Simulation summary

Q: What does r2SCAN+rVV10 give for LiPuH2Cl8 in P-1?
A: The distance to the next valence band of its spin is 0.00 eV.

Q: What does r2SCAN meta-GGA give for InNpO4 in Cmmm?
A: The distance to the next valence band of its spin is 0.56 eV.

Task: estimate the r2SCAN+rVV10 result for Ca3GdSb3 in Cc, monoclinic.
Answer: distance to the next valence band of its spin 0.01 eV

Task: estimate the r2SCAN meta-GGA result for Cr2RuSe4 in P-1, triclinic.
Answer: distance to the next valence band of its spin 0.15 eV

Q: What does r2SCAN+rVV10 give for Cs3La2CeTe6 in C2/m?
A: The distance to the next valence band of its spin is 0.83 eV and the distance to the valence top of the other spin is 0.79 eV.

Task: estimate the r2SCAN+rVV10 result for Rb2InPuCl6 in P21/c, monoclinic.
Answer: distance to the next valence band of its spin 0.00 eV and distance to the valence top of the other spin 0.89 eV

Q: What does r2SCAN+U give for V2O3 in P1?
A: The distance to the next valence band of its spin is 0.01 eV.

Task: estimate the r2SCAN+U result for CsAg2CeCl6 in R-3, rhombohedral.
Answer: distance to the next valence band of its spin 0.81 eV and distance to the valence top of the other spin 0.81 eV

Q: What does r2SCAN meta-GGA give for Nb2O2F3 in C2/c, monoclinic?
A: The distance to the next valence band of its spin is 0.00 eV.

Task: estimate the r2SCAN+rVV10 result for NpNBr in R-3m, rhombohedral.
Answer: distance to the next valence band of its spin 0.00 eV

Task: estimate the r2SCAN+rVV10 result for PbCe2Cl2 in P-3m1, trigonal.
Answer: distance to the next valence band of its spin 0.00 eV

Q: What does r2SCAN meta-GGA give for Np2H2SeS in P-3m1, trigonal?
A: The distance to the next valence band of its spin is 0.00 eV.

Q: What does r2SCAN+rVV10 give for C9H12Br2CuN4O3 in P-1, triclinic?
A: The distance to the next valence band of its spin is 0.16 eV.

Task: estimate the r2SCAN+U result for CsGdMnO3 in Cmcm, orthorhombic.
Answer: distance to the next valence band of its spin 0.00 eV

Task: estimate the r2SCAN+U result for Sr7Mn4O13 in P21/c.
Answer: distance to the next valence band of its spin 0.00 eV

Task: estimate the r2SCAN+U result for Fe2Mo3O12 in P-1.
Answer: distance to the next valence band of its spin 0.05 eV

Task: estimate the r2SCAN+U+rVV10 result for Tl2MnBrCl3 in Immm, orthorhombic.
Answer: distance to the next valence band of its spin 0.39 eV

Task: estimate the r2SCAN+U result for Ra2NiTe3O12 in R-3m, rhombohedral.
Answer: distance to the next valence band of its spin 0.00 eV

Q: What does r2SCAN+U give for Sr2CoF6 in P21/c, monoclinic?
A: The distance to the next valence band of its spin is 0.00 eV and the distance to the valence top of the other spin is 0.59 eV.

Q: What does r2SCAN+U give for tetragonal BiCoO3?
A: The distance to the next valence band of its spin is 0.00 eV.

Q: What does r2SCAN+U give for ZrVO4 in P21/c, monoclinic?
A: The distance to the next valence band of its spin is 0.00 eV.

Task: estimate the r2SCAN+U result for AcMnAsO6 in P312, trigonal.
Answer: distance to the next valence band of its spin 0.08 eV

Q: What does r2SCAN+rVV10 give for NaCu2AuCl8 in P2/m, monoclinic?
A: The distance to the next valence band of its spin is 0.00 eV.

Task: estimate the r2SCAN+U result for Mg6ZnFeO8 in Cmmm, orthorhombic.
Answer: distance to the next valence band of its spin 0.61 eV